Simulation summary

At the r2SCAN level, FePd8 (I4/mmm) shows a bulk elastic modulus of 186 GPa.